Computed values

compound  case  functional  quadrupole coupling constant C_Q(²⁷Al) [MHz]  quadrupole asymmetry parameter  spin density integrated over the atom's Voronoi cell [electrons]  integrated p spin density inside the atomic PAW sphere [electrons]  integrated d spin density inside the atomic PAW sphere [electrons]
AlN (aluminum nitride)  point defect Co_Al, charge -1, spin 3/2, about C3v symmetry, nucleus: Al with 4 N at 1.84 to 1.91 Å, 3.06 Å from the atom with the most spin, mean of 3 alike  HSE06  -4.73  0.66  0.004  0.001  0.001